Simulation summary

crystal	space group	system	theory	remark	result
TlNa7Cl8	P4/mmm	-	r2SCAN+rVV10	-	compression modulus 28 GPa
Be2Hg16GdLiSe20 (1-20)	P1	-	r2SCAN+rVV10	-	surface energy σ 0.36 J/m2
W7Sb4S14	P-3	-	r2SCAN+rVV10	-	net spin moment 0.00 μB/atom
WTi2C3	P63/mmc	-	DFT (r2SCAN)	-	compression modulus 309 GPa
AlNiCoSi2 (01-11)	P3m1	-	DFT (r2SCAN)	-	adsorption energy of intact H2 (r²SCAN) -0.35 eV
AcNaSe2	R-3m	-	PBE0	-	net spin moment 0.00 μB/atom
Sn2GeO6 (110)	Pbcn	-	r2SCAN+rVV10	-	surface energy σ 1.75 J/m2
Cs2Lu4MgTe8	Pmma	-	r2SCAN+rVV10	-	average volume per atom 34.1 Å³/atom
NaBiCu23As7S32	P-42m	-	HSEsol	-	net spin moment 0.00 μB/atom
LiTa4Os5	C2/m	(31-2) surface	DFT (r2SCAN)	-	E_vac − E_F 4.81 eV
Nd2LaO4	R-3m	-	DFT (r2SCAN)	4f moments left out; the magnetic order is undecided	net spin moment 0.06 μB/atom
Mg4Sr3ON4	P2/m	-	hybrid DFT (HSE06)	-	calculated bandgap 2.84 eV
AlB2-type hafnium diboride	-	-	DFT (r2SCAN)	-	net spin moment 0.00 μB/atom
GaInO3	R3c	-	the study of doping limits (r2SCAN, against HSE06's band edges)	-	E_pin(p-type) − E_VBM 1.07 eV; n-type pinning energy below the CBM -1.23 eV
Ba4SiN4	P-43n	-	r2SCAN+rVV10	-	compression modulus 74 GPa
strontium hexaborate (SrB6O10)	P21	-	DFT (r2SCAN)	-	E_f -2.73 eV per atom